Simulation summary

Task: estimate the r²SCAN+U result for IrV3O9 (C2/c).
Answer: crystal density 4.07 g/cm³ and formation energy with respect to competing phases 17 meV/atom

Q: What does r²SCAN give for Hf2GeN (P63/mmc)?
A: The crystal density is 12.13 g/cm³, the formation energy with respect to competing phases is 119 meV/atom, the atomization energy per atom is 6.53 eV/atom and the DOS(E_F) is 0.34 per eV per atom.

Task: estimate the r²SCAN result for Cs2MnTe2 (Ibam).
Answer: crystal density 4.32 g/cm³, formation energy with respect to competing phases -37 meV/atom and atomization energy per atom 2.96 eV/atom

Task: estimate the r²SCAN+rVV10 result for Y2PbTe (I41/amd).
Answer: crystal density 7.09 g/cm³, formation energy with respect to competing phases -25 meV/atom, atomization energy per atom 4.80 eV/atom and DOS(E_F) 0.14 per eV per atom

Q: What does r²SCAN give for KZn2(BO3)F2 (R32)?
A: The crystal density is 3.81 g/cm³, the formation energy with respect to competing phases is 62 meV/atom and the atomization energy per atom is 4.59 eV/atom.

Task: estimate the r²SCAN result for MgZr3Pd12 (P4/mmm).
Answer: crystal density 10.33 g/cm³, formation energy with respect to competing phases -5 meV/atom, atomization energy per atom 5.02 eV/atom and DOS(E_F) 0.27 per eV per atom

Q: What does r²SCAN give for Sc5SiSe5 (Cm)?
A: The crystal density is 4.42 g/cm³, the formation energy with respect to competing phases is 39 meV/atom, the atomization energy per atom is 5.12 eV/atom and the DOS(E_F) is 0.26 per eV per atom.

Task: estimate the r²SCAN+rVV10 result for NaB3H8 (Pmmn).
Answer: crystal density 1.04 g/cm³, formation energy with respect to competing phases 62 meV/atom and atomization energy per atom 3.43 eV/atom

Q: What does r²SCAN+U give for ilmenite-type ZnSnO3?
A: The crystal density is 6.76 g/cm³ and the formation energy with respect to competing phases is 55 meV/atom.

Q: What does r²SCAN give for Sr3CaIrO6 (R-3c)?
A: The crystal density is 6.26 g/cm³, the formation energy with respect to competing phases is -23 meV/atom and the atomization energy per atom is 5.44 eV/atom.

Q: What does r²SCAN give for Zr6AgIn (Fm-3m)?
A: The crystal density is 7.33 g/cm³, the formation energy with respect to competing phases is 49 meV/atom, the atomization energy per atom is 5.06 eV/atom and the DOS(E_F) is 0.80 per eV per atom.

Task: estimate the r²SCAN+rVV10 result for Ho2Fe2Si2C (C2/m).
Answer: crystal density 7.94 g/cm³, formation energy with respect to competing phases -42 meV/atom and DOS(E_F) 0.34 per eV per atom

Task: estimate the r²SCAN result for La3Tl (Pm-3m).
Answer: crystal density 7.88 g/cm³, formation energy with respect to competing phases 3 meV/atom, atomization energy per atom 3.79 eV/atom and DOS(E_F) 1.13 per eV per atom

Q: What does r²SCAN give for Tl2ZnSnTe4 (I-42m)?
A: The crystal density is 6.99 g/cm³, the formation energy with respect to competing phases is 4 meV/atom and the atomization energy per atom is 2.63 eV/atom.

Q: What does r²SCAN give for Ca2Ir2Si2B (C2/m)?
A: The crystal density is 7.13 g/cm³, the formation energy with respect to competing phases is -12 meV/atom, the atomization energy per atom is 5.71 eV/atom and the DOS(E_F) is 0.21 per eV per atom.

Experimentally, GaS (P63/mmc) has a density of 3.86 g/cm³ (298 K).
Q: What does r²SCAN+D4 give for β-GaS?
A: The crystal density is 3.91 g/cm³ and the formation energy with respect to competing phases is -92 meV/atom.

Q: What does r²SCAN+rVV10 give for Al2CS (P-3m1)?
A: The crystal density is 2.64 g/cm³, the formation energy with respect to competing phases is -28 meV/atom and the atomization energy per atom is 5.30 eV/atom.

Task: estimate the r²SCAN+U result for Cu2Mg(PO4)2 (P-1).
Answer: crystal density 4.06 g/cm³ and formation energy with respect to competing phases 33 meV/atom

Q: What does r²SCAN give for Sr3Ni4Zn4 (I-43m)?
A: The crystal density is 5.92 g/cm³, the formation energy with respect to competing phases is 5 meV/atom, the atomization energy per atom is 2.92 eV/atom and the DOS(E_F) is 0.79 per eV per atom.

Q: What does r²SCAN+rVV10 give for Cu2InAlSe2S2 (P1)?
A: The crystal density is 4.84 g/cm³, the formation energy with respect to competing phases is 41 meV/atom and the atomization energy per atom is 3.98 eV/atom.

Q: What does r²SCAN+rVV10 give for CoNbO4 (I41md)?
A: The crystal density is 5.89 g/cm³, the formation energy with respect to competing phases is 66 meV/atom and the atomization energy per atom is 6.08 eV/atom.

Q: What does r²SCAN give for double perovskite Sr2InTaO6?
A: The crystal density is 7.01 g/cm³, the formation energy with respect to competing phases is -42 meV/atom and the atomization energy per atom is 6.05 eV/atom.

Task: estimate the r²SCAN+rVV10 result for Ba2Au3Zn (Imm2).
Answer: crystal density 9.38 g/cm³, formation energy with respect to competing phases 1 meV/atom, atomization energy per atom 3.60 eV/atom and DOS(E_F) 0.71 per eV per atom

Q: What does r²SCAN give for Ba3LaTl4 (P4/mmm)?
A: The crystal density is 7.73 g/cm³, the formation energy with respect to competing phases is 17 meV/atom, the atomization energy per atom is 2.81 eV/atom and the DOS(E_F) is 0.66 per eV per atom.

Task: estimate the r²SCAN result for Ba3Y4O9 (R3).
Answer: crystal density 5.55 g/cm³, formation energy with respect to competing phases 11 meV/atom and atomization energy per atom 6.48 eV/atom

Experimentally, CdAl2S4 (Fd-3m) has a density of 3.65 g/cm³ (spinel, high-pressure phase, made at 4.5 GPa and 400 C, X-ray density).
Task: estimate the r²SCAN result for spinel CdAl2S4 (Fd-3m).
Answer: crystal density 3.58 g/cm³, formation energy with respect to competing phases 23 meV/atom and atomization energy per atom 4.01 eV/atom

Task: estimate the r²SCAN result for CaPd4Ge2 (P42/mnm).
Answer: crystal density 8.44 g/cm³, formation energy with respect to competing phases 8 meV/atom, atomization energy per atom 4.43 eV/atom and DOS(E_F) 0.53 per eV per atom

Q: What does r²SCAN+rVV10 give for BaMg2Se3 (Cmcm)?
A: The crystal density is 4.56 g/cm³, the formation energy with respect to competing phases is 49 meV/atom and the atomization energy per atom is 4.06 eV/atom.

Task: estimate the r²SCAN result for Mn7Ni9 (I4/mmm).
Answer: crystal density 8.13 g/cm³, formation energy with respect to competing phases 30 meV/atom, atomization energy per atom 4.27 eV/atom and DOS(E_F) 0.62 per eV per atom

Task: estimate the r²SCAN result for Zr5Sn3N (P63/mcm).
Answer: crystal density 7.67 g/cm³, formation energy with respect to competing phases -14 meV/atom, atomization energy per atom 5.73 eV/atom and DOS(E_F) 0.50 per eV per atom

Q: What does r²SCAN+rVV10 give for Ga4SbP3 (Amm2)?
A: The crystal density is 4.65 g/cm³, the formation energy with respect to competing phases is 69 meV/atom and the atomization energy per atom is 3.56 eV/atom.

Task: estimate the r²SCAN result for TiTa2C3 (Immm).
Answer: crystal density 11.42 g/cm³, formation energy with respect to competing phases -3 meV/atom, atomization energy per atom 8.09 eV/atom and DOS(E_F) 0.29 per eV per atom